{"formula": "non-polar orthorhombic (Pbcn) HfO2 with Al on 6.25% of the cation sites and Nb on 6.25% of the cation sites", "case": "stress-free, one quasi-random Hf28Al2Nb2O64 cell", "xc": "r²SCAN+rVV10", "remark": "not checked against measurements", "ΔE relative to the polar Pca2_1 phase [meV per formula unit]": 27.3}
{"formula": "gold dialuminide", "sg": "Fm3̄m", "case": "Clᵢ diffusion, exposed to Cl₂ at 1 bar, extrapolated from infinite dilution, ignoring compound formation", "xc": "RPBE + harmonic transition-state theory on rescaled r²SCAN geometries and vibrations", "remark": "not checked against measurements; the barrier differs much at the rougher settings that chose the path; reaching this path from the most stable site may cost more", "common logarithm of the permeability coefficient in atoms per metre per second at 100 °C": -18.4, "common logarithm of the permeability coefficient in atoms per metre per second at 400 °C": -2.2, "common logarithm of the permeability coefficient in atoms per metre per second at 800 °C": 5.3}